Simulation summary

Within rSCAN, LaCdInGaAl4 [No. 99] (remark: doubtful: it includes the strain energy of another functional's geometry) is found to have a formation energy referenced to the P4/mmm phases of LaCdGa2Al4 and LaCdIn2Al4 of 3.299 meV per atom.